First-principles data

harmonic transition-state theory on RPBE//rev-vdW-DF2 predicts that the reaction MoO2Br2* → MoO2Br* + Br* on Mo(321) (remark: it probably has a faster way to split; only an estimate, as no saddle converged) has a log10 of the forward rate constant in s⁻¹ (200 °C) of 10.7, a log10 of the forward rate constant in s⁻¹ (300 °C) of 11.0, a log10 of the forward rate constant in s⁻¹ (400 °C) of 11.2, a log10 of the backward rate constant in s⁻¹ (300 °C, per site at unit coverages) of 4.9 and a log10 of the reaction probability per collision from the gas (300 °C) of 0.0. harmonic transition-state theory on optB88-vdW//rev-vdW-DF2 gives the reaction SiH4* + Cl* → SiH3* + HCl* on Sc/Si-terminated ScSi(010) (axes c < a < b) (remark: the same calculation in rev-vdW-DF2 missed its lab check on barriers; the program warned about an electronic state; freeing the products takes more than this barrier; probably too high; no saddle, and the path may rise further; a reactant or product has no intact minimum) a log10 of the forward rate constant in s⁻¹ (200 °C, per site at unit coverages) of -13.0, a log10 of the forward rate constant in s⁻¹ (300 °C, per site at unit coverages) of -8.2 and a log10 of the forward rate constant in s⁻¹ (400 °C, per site at unit coverages) of -4.8. harmonic transition-state theory on RPBE//rev-vdW-DF2 gives the C₂H₄* + O* → CH₂CH* + OH* step on the (0001) surface of Ru a log10 of the forward rate constant in s⁻¹ (200 °C, per site at unit coverages) of -0.6, a log10 of the forward rate constant in s⁻¹ (300 °C, per site at unit coverages) of 1.9, a log10 of the forward rate constant in s⁻¹ (400 °C, per site at unit coverages) of 3.6 and a log10 of the backward rate constant in s⁻¹ (300 °C, per site at unit coverages) of 4.5. harmonic transition-state theory on RPBE//rev-vdW-DF2 predicts that dissociation of adsorbed SiH₃OC(CH₃)(CHC(CH₃)(O)) into adsorbed SiH₂OC(CH₃)(CHC(CH₃)(O)) and an adsorbed H atom on the (111) surface of Rh (remark: a lower, chelated state may have been missed; the path may rise further; the barrier may be far too high, as the path may not begin at the reactant's lowest pose; it probably has a faster way to split; only an estimate, as no saddle converged; a reactant or product has no intact minimum; further bonds break past the saddle; the reactant is unbound in this method, so this means little) has a log10 of the forward rate constant in s⁻¹ (200 °C) of 13.0, a log10 of the forward rate constant in s⁻¹ (300 °C) of 13.1 and a log10 of the forward rate constant in s⁻¹ (400 °C) of 13.1. harmonic transition-state theory on rev-vdW-DF2 predicts that the decomposition of surface-bound CH₃NH₂ to surface-bound CH₃NH and hydrogen adatom on W(110) (remark: this method missed its lab check on barriers) has a log10 of the forward rate constant in s⁻¹ (200 °C) of 5.6, a log10 of the forward rate constant in s⁻¹ (300 °C) of 6.8, a log10 of the forward rate constant in s⁻¹ (400 °C) of 7.7, a log10 of the backward rate constant in s⁻¹ (300 °C, per site at unit coverages) of -1.3 and a log10 of the reaction probability per collision from the gas (300 °C) of 0.0. harmonic transition-state theory on RPBE//rev-vdW-DF2 predicts that the N₂_ad → 2 N_ad step on the Si-terminated (112) slab of tetragonal WSi₂ (remark: the surface itself rearranges) has a log10 of the forward rate constant in s⁻¹ (200 °C) of -7.6, a log10 of the forward rate constant in s⁻¹ (300 °C) of -4.7, a log10 of the forward rate constant in s⁻¹ (400 °C) of -2.6, a log10 of the backward rate constant in s⁻¹ (300 °C, per site at unit coverages) of -10.8 and a log10 of the reaction probability per collision from the gas (300 °C) of -18.5. harmonic transition-state theory on RPBE//rev-vdW-DF2 predicts that cleavage of hydrogen from surface-bound CNH₂, with CNH and H both staying adsorbed, on Al₃Ta(110) terminated by aluminum has a log10 of the forward rate constant in s⁻¹ (200 °C) of 2.1, a log10 of the forward rate constant in s⁻¹ (300 °C) of 4.1 and a log10 of the forward rate constant in s⁻¹ (400 °C) of 5.5. harmonic transition-state theory on r2SCAN+rVV10//rev-vdW-DF2 predicts that the reaction Al(CH3CH(CH3)O)(C2H5)2* → Al(CH3CH(CH3)O)(C2H5)* + C2H5* on Al-terminated γ-TiAl(110) (remark: the same calculation in rev-vdW-DF2 missed its lab check on barriers; the slab's lower magnetic state isn't used) has a log10 of the forward rate constant in s⁻¹ (200 °C) of 12.0, a log10 of the forward rate constant in s⁻¹ (300 °C) of 12.2, a log10 of the forward rate constant in s⁻¹ (400 °C) of 12.2, a log10 of the backward rate constant in s⁻¹ (300 °C, per site at unit coverages) of 11.4 and a log10 of the reaction probability per collision from the gas (300 °C) of 0.0. harmonic transition-state theory on RPBE//rev-vdW-DF2 predicts that scission of surface-bound CNH into surface-bound NH and a carbon adatom on the Hf/N termination of HfN(100) (remark: the program warned about an electronic state; the barrier may be too low, as DFT didn't follow the whole path) has a log10 of the forward rate constant in s⁻¹ (200 °C) of -2.1, a log10 of the forward rate constant in s⁻¹ (300 °C) of 0.5, a log10 of the forward rate constant in s⁻¹ (400 °C) of 2.3 and a log10 of the backward rate constant in s⁻¹ (300 °C, per site at unit coverages) of 4.0. harmonic transition-state theory on rev-vdW-DF2 predicts that Ta(NH₃)F* → Ta(NH₂)(HF)* on the N-terminated ε-TaN(101̄1) surface (remark: this method missed its lab check on barriers) has a log10 of the forward rate constant in s⁻¹ (200 °C) of -7.2, a log10 of the forward rate constant in s⁻¹ (300 °C) of -3.5, a log10 of the forward rate constant in s⁻¹ (400 °C) of -0.8 and a log10 of the backward rate constant in s⁻¹ (300 °C) of 9.3. harmonic transition-state theory on rev-vdW-DF2 predicts that the step in which adsorbed N₂H₄ and adsorbed Br react to give adsorbed NH₂NH and adsorbed HBr on N/Ti-terminated TiN(100) (remark: this method missed its lab check on barriers; freeing the products takes more than this barrier; a lower minimum lies just before the saddle; only an estimate, as no saddle converged; a reactant or product has no intact minimum) has a log10 of the forward rate constant in s⁻¹ (200 °C, per site at unit coverages) of -0.4, a log10 of the forward rate constant in s⁻¹ (300 °C, per site at unit coverages) of 2.2 and a log10 of the forward rate constant in s⁻¹ (400 °C, per site at unit coverages) of 4.0. harmonic transition-state theory on optB88-vdW//rev-vdW-DF2 predicts that the splitting of adsorbed cyclo[CH(SiH₂)CHCHCHCH] into surface-bound Cp and SiH₂ fragments on the IrSi(011) slab terminated by silicon (cell edges b < a < c) (remark: the same calculation in rev-vdW-DF2 missed its lab check on barriers; the saddle is mainly another motion than the bond's breaking) has a log10 of the forward rate constant in s⁻¹ (200 °C) of 6.5, a log10 of the forward rate constant in s⁻¹ (300 °C) of 7.7, a log10 of the forward rate constant in s⁻¹ (400 °C) of 8.5 and a log10 of the backward rate constant in s⁻¹ (300 °C, per site at unit coverages) of 8.7. harmonic transition-state theory on RPBE//rev-vdW-DF2 predicts that the bond scission of adsorbed SiI₂OH that gives SiI₂* and OH* on the Si-terminated (110) surface of Mo₃Si has a log10 of the forward rate constant in s⁻¹ (200 °C) of 3.1, a log10 of the forward rate constant in s⁻¹ (300 °C) of 4.7, a log10 of the forward rate constant in s⁻¹ (400 °C) of 5.8 and a log10 of the backward rate constant in s⁻¹ (300 °C, per site at unit coverages) of 8.1. harmonic transition-state theory on optB88-vdW//rev-vdW-DF2 predicts that the elementary step HCl(ads) + O(ads) → OH(ads) + Cl(ads) on Co(0001) (remark: the same calculation in rev-vdW-DF2 missed its lab check on barriers; the path may rise further; only an estimate, as no saddle converged) has a log10 of the forward rate constant in s⁻¹ (200 °C, per site at unit coverages) of 10.8, a log10 of the forward rate constant in s⁻¹ (300 °C, per site at unit coverages) of 10.9, a log10 of the forward rate constant in s⁻¹ (400 °C, per site at unit coverages) of 11.1 and a log10 of the backward rate constant in s⁻¹ (300 °C, per site at unit coverages) of 0.4. harmonic transition-state theory on optB88-vdW//rev-vdW-DF2 gives SiBrCl* dissociation to SiCl* + Br* over Si-terminated TiSi(210) (lattice constants b < c < a) (remark: the same calculation in rev-vdW-DF2 missed its lab check on barriers) a log10 of the forward rate constant in s⁻¹ (200 °C) of 11.9, a log10 of the forward rate constant in s⁻¹ (300 °C) of 12.0, a log10 of the forward rate constant in s⁻¹ (400 °C) of 12.1 and a log10 of the backward rate constant in s⁻¹ (300 °C, per site at unit coverages) of 11.8. harmonic transition-state theory on optB88-vdW//rev-vdW-DF2 predicts that cyclo[CH(SiCl)CHCHCHCH]* → cyclo[CH(Si)CHCHCHCH]* + Cl* on Co/Si-terminated CoSi₂(110) (remark: the same calculation in rev-vdW-DF2 missed its lab check on barriers) has a log10 of the forward rate constant in s⁻¹ (200 °C) of 8.3, a log10 of the forward rate constant in s⁻¹ (300 °C) of 9.4, a log10 of the forward rate constant in s⁻¹ (400 °C) of 10.2 and a log10 of the backward rate constant in s⁻¹ (300 °C, per site at unit coverages) of 9.0. harmonic transition-state theory on rev-vdW-DF2 predicts that the C₂H₅* → CH₃CH* + H* step on ruthenium/silicon-terminated CsCl-type RuSi(110) (remark: this method missed its lab check on barriers) has a log10 of the forward rate constant in s⁻¹ (200 °C) of 6.5, a log10 of the forward rate constant in s⁻¹ (300 °C) of 7.5, a log10 of the forward rate constant in s⁻¹ (400 °C) of 8.2 and a log10 of the backward rate constant in s⁻¹ (300 °C, per site at unit coverages) of 9.8. harmonic transition-state theory on RPBE//rev-vdW-DF2 predicts that the reaction Sc(cyclo[CCHCHCHCH])* → Sc* + cyclo[CCHCHCHCH]* on Al/Sc-terminated Al3Sc(111) precovered with 13.8 Al per nm² (1.16 nm² cell) (remark: the surface itself rearranges; DFT didn't follow the whole path) has a log10 of the forward rate constant in s⁻¹ (200 °C) of -15.4, a log10 of the forward rate constant in s⁻¹ (300 °C) of -10.5 and a log10 of the forward rate constant in s⁻¹ (400 °C) of -7.0. harmonic transition-state theory on rev-vdW-DF2 gives Al(C₂H₅)Cl₂* → AlCl₂* + C₂H₅* on Al/Ir-terminated IrAl(110) (remark: this method missed its lab check on barriers; an earlier saddle may be higher) a log10 of the forward rate constant in s⁻¹ (200 °C) of 10.3, a log10 of the forward rate constant in s⁻¹ (300 °C) of 10.6, a log10 of the forward rate constant in s⁻¹ (400 °C) of 10.8, a log10 of the backward rate constant in s⁻¹ (300 °C, per site at unit coverages) of 8.0 and a log10 of the reaction probability per collision from the gas (300 °C) of 0.0. harmonic transition-state theory on rev-vdW-DF2 predicts that the reaction Cu(hfac)* → Cu(CF3C(O)CC(CF3)O)* + H* on Al-terminated θ-CuAl2(001) (hfac: hexafluoroacetylacetonate) (remark: this method missed its lab check on barriers; the barrier may be too low, as DFT didn't follow the whole path) has a log10 of the forward rate constant in s⁻¹ (200 °C) of -7.6, a log10 of the forward rate constant in s⁻¹ (300 °C) of -3.8, a log10 of the forward rate constant in s⁻¹ (400 °C) of -1.2 and a log10 of the backward rate constant in s⁻¹ (300 °C, per site at unit coverages) of 3.2. harmonic transition-state theory on optB88-vdW//rev-vdW-DF2 predicts that TaH* → Ta* + H* on Si-terminated TaSi₂(101̄2) (remark: the same calculation in rev-vdW-DF2 missed its lab check on barriers; the surface itself rearranges) has a log10 of the forward rate constant in s⁻¹ (200 °C) of 7.5, a log10 of the forward rate constant in s⁻¹ (300 °C) of 8.5 and a log10 of the forward rate constant in s⁻¹ (400 °C) of 9.2. harmonic transition-state theory on optB88-vdW//rev-vdW-DF2 gives scission of SiHCH₂CHCH₂* into SiCH₂CHCH₂* and H* on the (011) face of PtSi terminated by Si (axes b < a < c) (remark: the same calculation in rev-vdW-DF2 missed its lab check on barriers) a log10 of the forward rate constant in s⁻¹ (200 °C) of 5.8, a log10 of the forward rate constant in s⁻¹ (300 °C) of 7.1, a log10 of the forward rate constant in s⁻¹ (400 °C) of 8.0 and a log10 of the backward rate constant in s⁻¹ (300 °C, per site at unit coverages) of 5.3. harmonic transition-state theory on optB88-vdW//rev-vdW-DF2 predicts that the surface reaction SiH₂OCH(CH₂N(CH₃)₂)(CH₃)(ads) → dmap(ads) + SiH₂(ads) on Ni/Si-terminated NiSi(111) (dmap: 1-dimethylamino-2-propoxide) (remark: the same calculation in rev-vdW-DF2 missed its lab check on barriers) has a log10 of the forward rate constant in s⁻¹ (200 °C) of 11.5, a log10 of the forward rate constant in s⁻¹ (300 °C) of 11.7, a log10 of the forward rate constant in s⁻¹ (400 °C) of 11.9 and a log10 of the backward rate constant in s⁻¹ (300 °C, per site at unit coverages) of 6.5. harmonic transition-state theory on optB88-vdW//rev-vdW-DF2 gives the reaction acac* + N2H4* → Hacac* + NH2NH* on Ni(111) (Hacac: acetylacetone (enol), acac: acetylacetonate) (remark: the same calculation in rev-vdW-DF2 missed its lab check on barriers) a log10 of the forward rate constant in s⁻¹ (200 °C, per site at unit coverages) of 8.9, a log10 of the forward rate constant in s⁻¹ (300 °C, per site at unit coverages) of 9.5, a log10 of the forward rate constant in s⁻¹ (400 °C, per site at unit coverages) of 9.9 and a log10 of the backward rate constant in s⁻¹ (300 °C, per site at unit coverages) of 9.2.